Simulation summary

With PET-MAD-S 1.6 (machine-learned potential), we obtain for Y₈RuIrSe₆ in No. 71 a K0 of 61 GPa.
With r²SCAN, we obtain for nickel monoboride (NiB) in No. 15 a lattice parameter a of 4.154 angstrom, a lattice constant b of 4.154 angstrom and a unit cell dimension c of 7.621 angstrom.
Calculations on Ag₂Cd₄Tl₂S₇Cl in No. 8 (close pair) with PBEsol (remark: doubtful) yield a defect–defect interaction energy (negative if attractive) of -0.582 eV.
Calculations on LaAu₂In₂ in No. 139 with OFR2 yield an average DOS within approximately ±0.2 eV of the Fermi level of 0.533 states/eV per atom.